crystal, symmetry, system, functional, remark, surface energy [J/m²]
SrSb₃O₆, R-3, (02-21) slab, GGA-PBEsol, perhaps lowered by a distortion, 0.04
MgAl₁₀O₁₆, Cm, (10-1) slab, r2SCAN meta-GGA, -, 1.43
Au2TeS2, C2/m, (110) surface, r2SCAN+rVV10, perhaps lowered by a distortion, 0.24
ErNiAl₄, Cmcm, "(130) slab, without spin polarization", r2SCAN meta-GGA, -, 1.61
Ag₄Sn₃Se₈, R-3m, (10-11) slab, r2SCAN+rVV10, -, 0.44
Zr4AlGe, I422, (001) surface, r2SCAN meta-GGA, -, 1.95
Ba(O₂)₂, C2/c, (130) slab, r2SCAN+rVV10, -, 0.39
ZrTaOs, Imma, (112) slab, r2SCAN meta-GGA, -, 2.76
La₂MgZrO₆, P2₁/c, (112) slab, r2SCAN+rVV10, -, 1.45
Li₂PdO₃, C2/m, (001) slab, r2SCAN meta-GGA, -, 1.04
Fe₄Zn, R-3m, (10-10) slab, r2SCAN meta-GGA, -, 2.28
CdInAsS, R3m, (10-14) slab, r2SCAN meta-GGA, -, 0.68
eta-carbide-type Zr₄Pd₂O, -, (111) slab, r2SCAN meta-GGA, -, 1.82
Cu₂GeTeS₂, Imm2, (112) slab, r2SCAN+rVV10, may be polar, 0.59
CaBiTaO₅, P2₁/c, (011) slab, r2SCAN meta-GGA, -, 0.77
Ca₂Ge₃O₈, C2/m, (021) slab, r2SCAN meta-GGA, -, 0.99
Ca2AlO4, I4/mmm, (001) surface, r2SCAN meta-GGA, -, 0.84
Be2Sn2AsP3, C2, (11-1) surface, r2SCAN+rVV10, -, 1.09
Co3InSn2, P6/mmm, (10-13) surface, r2SCAN+rVV10, -, 1.57
Ti₅GaSb₃, P6₃/mcm, (0001) slab, r2SCAN meta-GGA, -, 1.40
HfTaRe, Imma, (011) slab, r2SCAN meta-GGA, -, 3.08
Nb₈Ru, Fmmm, (101) slab, r2SCAN+rVV10, -, 2.92
sylvanite AgAuTe₄, -, (21-2) slab, r2SCAN+rVV10, -, 0.47
BiTaO₄, Pbcn, (111) slab, r2SCAN+rVV10, -, 0.78